* clean Cu(111) surface, RuO4 adsorbed on a full inhibitor layer of aniline (bound by aniline → C6H6N* + ½ H2; 5.4 per nm²), less one molecule per cell,, 1.48 nm² periodic slab, gas held at 10 Pa: transition-state theory on r2SCAN+rVV10 (remark: not checked against measurements; it binds more strongly between the inhibitors; the adsorbed precursor is ionized, so this holds only at about one per cell; with estimated vibrations) log10 of the equilibrium site occupancy (fraction of sites) by the intact molecule at 250 °C, neglecting reactions -5.6
* amorphous InGaZnO₄ quenched at 270 K/ps, H atom (of a hydroxyl; nearest O at 0.977 and 1.98 Å; its O has Zn at 2.00 Å (which has 4 O), In at 2.16 Å (5 O), In at 2.60 Å (6 O)) at interstitial H (charge +1; as a hydroxyl; nearest metals Zn at 2.3 Å, In at 2.5 Å, Zn at 2.8 Å, In at 2.9 Å and Zn at 3.1 Å): HSE06 on r2SCAN geometries (remark: such values missed their lab check, which had only other elements; a learned potential made the glass) nuclear quadrupole coupling constant C_Q of ²H 0.264 MHz, η (EFG) 0.05